DFT results

| formula | space group | theory | result |
|---|---|---|---|
| C14 Laves phase Tc₂Ho | - | r2SCAN meta-GGA | real permittivity ε′ at 633 nm -8.1; optical dielectric constant (imaginary part, 633 nm) 30 |
| Ti₂Sm₂O₅S₂ | I4/mmm | r2SCAN meta-GGA | electric field gradient V_zz at Ti 2.65 ×10²¹ V/m²; titanium electric field gradient (EFG) asymmetry parameter 0.00; magnitude of C_Q(Ti) 15.8 MHz; max. NQR freq. (Ti) 3.39 MHz; electric field gradient V_zz at S 1.17 ×10²¹ V/m²; sulfur electric field gradient (EFG) asymmetry parameter 0.00 |
| Mg3Al4 | R-3m | r2SCAN meta-GGA | bare Drude plasma energy 7.67 eV; smallest principal Drude plasma energy ħω_p 6.80 eV; energy of the lowest-lying plasmon 13.50 eV; localized surface plasmon resonance quality factor −ε_1/ε_2 at 633 nm 1.3; opaque-surface solar absorptance α_sol 17 %; fraction of daylight transmitted by a 10-nm-thick film 10 % |
| AlZn₂Pd₃Zr₃ | Amm2 | r2SCAN meta-GGA | reflectivity (450 nm) 53 %; reflectivity (550 nm) 58 %; reflectivity (633 nm) 60 %; reflectivity (650 nm) 60 % |